Within HSE, Y3Ga2SnGe in Cm is found to have a computed band gap E_g of 0.0 eV.

AgCr4HgSe8 in No. 216 was studied in GGA-PBEsol, where its elastic tensor component C44 equals 19.46 GPa, its largest single-site spin moment (m_max) equals 2.832 μB, its ν_H equals 0.395, its longitudinal wave velocity of the polycrystalline aggregate equals 3.953 km/s, its polycrystalline transverse sound velocity equals 1.649 km/s and its Debye temperature Θ_D from the average sound velocity equals 200.4 K.